DFT results

Compound  Case  Method  Remark  Result
a Si dangling bond (backed by two Si and one Ge) with added OH near the interface of HfO2/SiO2 on Si0.75Ge0.25(001) strained to Si  0.5 Å into the Si0.75Ge0.25 from interface 1, the upper (001) face of Si0.75Ge0.25 against SiO2  HSE06  one site in one model; the site was built around H, so may be tight; a lower structure may be missing; not checked against measurements  passivation reaction energy (negative if exothermic) exchanging atoms with O2 molecules and H2 molecules (Fermi level at mid-gap of Si0.75Ge0.25) -4.29 eV; passivation reaction energy (negative if exothermic) from H2O, releasing 1/2 H2 (Fermi level at mid-gap of Si0.75Ge0.25) -1.67 eV
Sn at the coincidence interface of Mo(110) with Al-terminated α-Al2O3(0001)  one solute atom per 0.77 nm², matched at 11:4 surface cells, rotated by 7.1°, Al2O3 strained by 2.4% and -3.9%  r2SCAN  not checked against measurements; an idealized interface, with no sites tried inside the Al2O3; the cell's two interfaces act on each other across the thin layer  free-surface segregation energy from a substitutional site in bulk Mo (negative if bound) (solute on the Mo fracture surface) -3.05 eV
Cl-doped 2H-MoSe<sub>2</sub> (P63/mmc) with 2.08% of Se sites substituted (6.7×10²⁰ cm⁻³)  neutral dopants periodically arranged in the layered bulk, cell fixed to the undoped r2SCAN+rVV10 one, spin-orbit interaction omitted  TASK on r2SCAN+rVV10 geometries  not checked against measurements; its carriers are neither clearly free nor bound  shift of the valence band edge on doping (aligned at the host's cores) -0.023 eV; spectral weight kept by the valence band edge 99 %; share of the valence band edge on Cl 0.2 %
CH<sub>3</sub>CH(ads) → CH<sub>3</sub>(ads) + CH(ads) on Mo(321)  -  optB88-vdW//rev-vdW-DF2  the same calculation in rev-vdW-DF2 missed its lab check  activation barrier from the adsorbed reactant 0.82 eV
near-interface Ga dangling bond with three As back-bonds at HfO<sub>2</sub>/GaAs(110)  1.0 Å into the GaAs from interface 1, the upper (110) face of GaAs against HfO2, total charge 0, reaction: Ga• + H2 → Ga-H + H  RPBE + transition-state theory with a kT/h prefactor  one path at one site in one model; the H2 is bound to the site; the released atom ends up bonded, not free; not checked against measurements  log10 of the zero-point-corrected forward rate per second (at 125 °C) 5.3; log10 of the zero-point-corrected forward rate per second (at 400 °C) 8.7
one Ga atom on suspended single-layer 1H-MoS<sub>2</sub> containing one Mo vacancy  adatom at its binding site  r2SCAN+rVV10  this method missed its lab check  distance from the sheet's mid-plane 0.00 Å
one Cl atom filling a single Ta vacancy 4.2 Å beneath the Si-terminated (10-12) facet of TaSi<sub>2</sub>  Cl shifts off the site during geometry optimization  r2SCAN+rVV10 on rescaled rev-vdW-DF2 geometries  the same calculation in rev-vdW-DF2 missed its lab check on pure metals  substitution energy (Cl taken from gaseous HCl minus ½ H2, Ta returned to solid Ta) 6.01 eV
isolated neutral Ti–Co atom pair  screened-to-unscreened ratio of the internuclear potential, for the lowest state found  scalar-relativistic r2SCAN  not checked against measurements; r2SCAN's free Ti atom has a configuration that isn't the lowest in CCSD(T); r2SCAN's free Co atom has a configuration that isn't the lowest in CCSD(T)  screening function (1.4 Å apart) 0.000236; screening function (1.5 Å apart) -0.000156; screening function (1.6 Å apart) -0.000368